DFT results

| compound | space group | method | intraband plasma frequency [eV] | root-mean-square Fermi velocity [×10⁵ m/s] | figure of merit ρ0λ [×10⁻¹⁶ Ω m²] | minimum plasma frequency [eV] | highest plasma frequency ωp in any direction [eV] | figure of merit ρλ along the optimal transport axis [×10⁻¹⁶ Ω m²] |
|---|---|---|---|---|---|---|---|---|
| La2Sc3Si4 | P21/c | DFT (r2SCAN) | 1.84 | 1.86 | 28.5 | 1.60 | 2.01 | 23.8 |
| YbHgO2 | R-3m | DFT (r2SCAN) | 2.02 | 2.74 | 35.8 | 1.06 | 2.35 | 26.6 |